Calculated properties

When F_i at the Σ5 (310)[001] STGB of CsCl-type NiAl (one solute atom per 0.78 nm²) is calculated with RPBE (remark: not checked against measurements), the interstitial segregation energy from bulk NiAl at the lowest-energy segregation site (negative if exothermic) is -2.04 eV.